First-principles data

compound, symmetry, system, functional, ΔE relative to the R3m ordered structure (20% unlike pairs) [meV/atom]
Hf2Nb2WC5, No. 160, "R3m-type order, 30% pairs of dissimilar atoms", PET-OMAD-S (machine-learned potential), -13.02
Pb4SSe2Te, R-3m, R3m order with 40% unlike pairs, GFN1-xTB (tight binding), 1.209
MgCdHg2Se4, No. 160, "R3m-type order, 10% pairs of dissimilar atoms", SevenNet-0+D3(BJ) (machine-learned potential), 2.147